DFT results

formula, case, method, remark, oxygen-17 quadrupolar coupling C_Q [MHz]
amorphous phase of InGaZnO4 (3 K/ps quench), "O atom (bonded to 1 In, 2 Ga and 1 Zn at 1.84 to 2.26 Å), quenched, defect-free, sample ID 7", r2SCAN with semicore states, such values missed their lab check; a learned potential made the glass, 2.06